Simulation summary

- bare C54-TiSi2(001), C atom (in C2H6Al; bonded to 3 H and Al, and to Ti of the surface) of reacted AlHMe2 (split into C2H6Al (on Si and Ti) and H (on Si and Ti)), coverage 0.64 per nm²: PBEsol ΔSCF on r2SCAN+rVV10 geometries (remark: not checked against measurements; the thin slab distorts; the surface is metastable, as it has a lower form; other products may be lower) core-level C 1s binding-energy shift (relative to C bonded to 3 H and Al in gaseous AlHMe2, after adding the adsorbate-free surface's work function) -1.58 eV
- hydroxylated hexagonal La₂O₃(0001) (10.0 OH/nm²), surface O atom (bonded to 4 La; 3.4 Å below the adsorbate-free surface's top heavy atom) beside reacted ClF3 (split into ClF2 (on La) and F (on La)), coverage 0.83 per nm²: HSE06 ΔSCF on r2SCAN+rVV10 geometries (remark: its lab check passed, but had no case like this; one of several forms of this termination; the surface is metastable, as it has a lower form; the substrate's O line converged slowly; other products may be lower; a little less sure, as it converged slowly) core-level O 1s binding-energy shift (relative to the substrate's own line) -0.31 eV
- gaseous GeF2Br, name: bromodifluorogermyl radical: G0W0@ωB97X-D3(BJ)//ωB97X-D3(BJ) (remark: not checked against measurements) binding energy of occupied level 1 (counted from the highest, with levels of like energy grouped) 10.5 eV, binding energy of occupied level 2 (counted from the highest, with levels of like energy grouped) 11.9 eV, binding energy of occupied level 3 (counted from the highest, with levels of like energy grouped) 12.1 eV, binding energy of occupied level 4 (counted from the highest, with levels of like energy grouped) 13.8 eV, binding energy of occupied level 5 (counted from the highest, with levels of like energy grouped) 14.5 eV, binding energy of occupied level 6 (counted from the highest, with levels of like energy grouped) 15.1 eV
- Si (silicon), N–C complex (Nᵢ–Cᵢ), net spin 1 μB at charge 0 and 0 μB at charge -1: DD-r2SCAN (remark: such values missed their lab check) vertical emission energy if radiative (electron capture at charge 0) 0.21 eV, vertical photoionization energy (electron release from charge -1) 0.39 eV, vertical emission energy if radiative (hole capture at charge -1) 0.76 eV, vertical photoionization energy (hole release from charge 0) 0.94 eV